{"compound": "Al3Au4Ti4Tl", "space_group": "P-43m, no. 215", "method": "vdW-DF-cx", "remark": "doubtful: it includes the strain energy of another functional's geometry", "mixing energy relative to TiAuAl and TiAuTl in the F-43m structure [meV/atom]": -1.485}